First-principles data

Compound  Space group  System  Theory  Remark  Result
MoReS4  -  sheet  DFT (LDA)  -  density of states within about 0.4 eV of the Fermi energy 0.408 states/eV per atom
CsCl-type cobalt monosilicide  No. 221  substitutional Pt impurity at the Co site (Pt(Co)), 6.25% Pt substitution  DFT-PBEsol  -  density of states within about 0.4 eV of the Fermi energy 0.725 states/eV per atom; spin polarisation in the vicinity of the Fermi level -31.54 %; M_tot per cell 6.38 μB; maximum atom-resolved spin moment 0.459 μB
rock salt titanium(III) nitride  No. 225  substitutional H impurity at the N site (H(N)), 1-in-16 replacement  DFT-r2SCAN  -  density of states within about 0.4 eV of the Fermi energy 0.407 states/eV per atom
YAs  I4/mmm  -  DFT-r2SCAN  -  density of states within about 0.4 eV of the Fermi energy 0.087 states/eV per atom
KSb₂  No. 227  neutral vacant K site (Va(K)), 24-atom supercell  DFT-PBEsol  doubtful: the k-mesh, or the interpolation on it, may be too coarse  density of states within about 0.4 eV of the Fermi energy 0.279 states/eV per atom
Ti₆CN₅  No. 2  neutral vacant Ti site (Va(Ti)) (next to 2 C and 4 N), 24-atom supercell  DFT-PBEsol  -  density of states within about 0.4 eV of the Fermi energy 0.317 states/eV per atom
rock salt hafnium(III) nitride  No. 225  -  DFT-PBE  -  density of states within about 0.4 eV of the Fermi energy 0.308 states/eV per atom
TaNb3V2N6  P3m1  -  DFT-PBEsol  -  density of states within about 0.4 eV of the Fermi energy 0.179 states/eV per atom
CsCl-type cobalt monoaluminide  -  neutral O interstitial (Oᵢ), 32-atom supercell  DFT-PBE  -  density of states within about 0.4 eV of the Fermi energy 0.440 states/eV per atom
Mo₃ReS₈  No. 25  substitutional Cl impurity at the S site (Cl(S)) (site 4 of 4), 1-in-16 replacement  GFN1-xTB (tight binding)  doubtful: it relaxed to a cell whose proportions differ from the given one's by over 8%  density of states within about 0.4 eV of the Fermi energy 0.337 states/eV per atom
SnSi₂Ge₃  No. 156  -  DFT-PBEsol  -  density of states within about 0.4 eV of the Fermi energy 0.094 states/eV per atom
VMo₃N₄  No. 164  neutral vacant N site (Va(N)) (next to 3 Mo and 3 V), 32-atom supercell  DFT-PBEsol  -  density of states within about 0.4 eV of the Fermi energy 0.475 states/eV per atom
YAuSn  No. 186  -  DFT-r2SCAN  -  density of states within about 0.4 eV of the Fermi energy 0.210 states/eV per atom
Hf2Ti2CN3  R-3m  neutral N vacancy (next to 3 Hf and 3 Ti), 32-atom cell  optB88-vdW  -  density of states within about 0.4 eV of the Fermi energy 0.307 states/eV per atom
tetragonal YBa₂Cu₃O₆  -  substitutional C impurity at the O site (C(O)) (6-fold site), 16.7% C substitution  DFT-r2SCAN  -  density of states within about 0.4 eV of the Fermi energy 0.361 states/eV per atom
Hf₂NbN₃  No. 63  -  r2SCAN+rVV10  doubtful  density of states within about 0.4 eV of the Fermi energy 0.356 states/eV per atom